Crystal, Theory, Remark, Electron barrier [eV], Hole barrier [eV]
SiGe (001) with a nickel germanide overlayer, r2SCAN with HSE06 band edges, -, 0.703, 0.331
"TbHg (110) [Pm-3m]/InGaAs2 (100) [P-4m2] [zincblende (110)] contact, fit 2", r2SCAN+rVV10 with HSE06 band edges, this method failed a lab check: a barrier's change between two metals on one substrate; 4f levels left out, -0.120, 0.679
Pm-3m ErMg(111) on P63/m AcCl3(10-10), r2SCAN+rVV10 with HSE06 band edges, this method failed a lab check: a barrier's change between two metals on one substrate; 4f levels left out, 0.755, 5.52
zirconium disilicide (021) [Cmcm]/bismuth disulfide (110) [C2/m] contact, r2SCAN+rVV10 with HSE06 band edges, this method failed a lab check: a barrier's change between two metals on one substrate, 0.0911, 1.34
nickel (100) [Fm-3m]/copper cadmium germanium selenide (001) [I-42m] contact, r2SCAN+rVV10 with HSE06 band edges, this method failed a lab check: a barrier's change between two metals on one substrate, 0.350, 0.478
scandium arsenide (100) [Fm-3m]/molybdenum disulfide (0001) [P63/mmc] contact, r2SCAN+rVV10 with HSE06 band edges, this method failed a lab check: a barrier's change between two metals on one substrate, 0.272, 1.17
ditungsten boride (211) [I4/mcm]/InGaAs2 (100) [P-4m2] [zincblende (110)] contact, r2SCAN+rVV10 with HSE06 band edges, this method failed a lab check: a barrier's change between two metals on one substrate, -0.249, 0.808
tungsten mononitride (10-12) [P-6m2]/RbErS2 (0001) [R-3m] contact, r2SCAN+rVV10 with HSE06 band edges, this method failed a lab check: a barrier's change between two metals on one substrate; 4f levels left out, 2.88, 0.286
Pnnm PtGe2(101) on I41/amd HfSiO4(100), r2SCAN+rVV10 with HSE06 band edges, this method failed a lab check: a barrier's change between two metals on one substrate, 2.65, 4.64
thorium monotelluride (100) [Pm-3m]/Cu3AsS4 (010) [Pmn21] contact, r2SCAN+rVV10 with HSE06 band edges, this method failed a lab check: a barrier's change between two metals on one substrate, 0.459, 0.511
lanthanum tristannide (111) [Pm-3m]/magnesium germanide (111) [Fm-3m] contact, r2SCAN+rVV10 with HSE06 band edges, this method failed a lab check: a barrier's change between two metals on one substrate, 0.0873, 0.334
P63/mmc Ta4AlC3(0001) on P4/ncc Sr3SiO5(110), r2SCAN+rVV10 with HSE06 band edges, this method failed a lab check: a barrier's change between two metals on one substrate, 3.06, 2.55
Pm-3m Pd3Sn(110) on F-43m AlAs(110), r2SCAN+rVV10 with HSE06 band edges, this method failed a lab check: a barrier's change between two metals on one substrate, 1.23, 0.746
holmium monosulfide (100) [Fm-3m]/HZO (101) [P-1] [baddeleyite (-101)] contact, r2SCAN+rVV10 with HSE06 band edges, this method failed a lab check: a barrier's change between two metals on one substrate; 4f levels left out, 0.435, 4.93
nickel monoaluminide (110)/monolayer tin diselenide junction, r2SCAN+rVV10 with HSE06 band edges, "the sheet didn't stay whole; this method failed a lab check: a barrier's change between two contacts, against spectra", 0.382, 1.05
tungsten (100) [Pm-3n]/indium tantalate (010) [P2/c] contact, r2SCAN+rVV10 with HSE06 band edges, this method failed a lab check: a barrier's change between two metals on one substrate, 1.56, 3.80
V2GaC (0001) [P63/mmc]/AlInP2 (100) [P-4m2] [zincblende (110)] contact, r2SCAN+rVV10 with HSE06 band edges, this method failed a lab check: a barrier's change between two metals on one substrate, 0.731, 1.46
silicon (001) with a zirconium digermanide overlayer, r2SCAN with HSE06 band edges, -, 0.372, 0.747
ruthenium aluminide (110) [Pm-3m]/lanthanum oxide (110) [Ia-3] contact, r2SCAN+rVV10 with HSE06 band edges, this method failed a lab check: a barrier's change between two metals on one substrate, 2.09, 2.82
cadmium selenide (10-10) with a europium overlayer, r2SCAN with HSE06 band edges, this method failed a lab check: a barrier's change between two contacts on one III–V crystal; this method failed a lab check: a barrier's change between two nitrides or other such compounds on Si or Ge, -0.724, 2.14
lanthanum monoselenide (100) [Fm-3m]/zinc indium telluride (100) [I-4] contact, r2SCAN+rVV10 with HSE06 band edges, this method failed a lab check: a barrier's change between two metals on one substrate, 0.488, 0.958
CdZnTe2 (110) with a copper overlayer, r2SCAN with HSE06 band edges, this method failed a lab check: a barrier's change between two contacts on one III–V crystal; this method failed a lab check: a barrier's change between two nitrides or other such compounds on Si or Ge, 0.495, 0.981
cadmium telluride (001) with a Lu3Si5 overlayer, r2SCAN with HSE06 band edges, this method failed a lab check: a barrier's change between two contacts on one III–V crystal; this method failed a lab check: a barrier's change between two nitrides or other such compounds on Si or Ge, 0.285, 0.958
PtSb (10-11) [P63/mmc]/ScPdSb (100) [F-43m] contact, r2SCAN+rVV10 with HSE06 band edges, this method failed a lab check: a barrier's change between two metals on one substrate, 0.483, -0.0828